DFT results

## C13H20ClGaN2O2 (P-1)
r2SCAN+rVV10 results
electron mass (at 10° from [1−10]): 4.5 m_e
electron mass (at 9° from [11−1]): 10 m_e
electron mass (at 10° from [111]): 42 m_e